[r2SCAN with the coupling to phonons] tetragonal Zr5SnTe2 (space group No. 140): linear specific heat coefficient at the r2SCAN level = 37.31 mJ/(mol K²)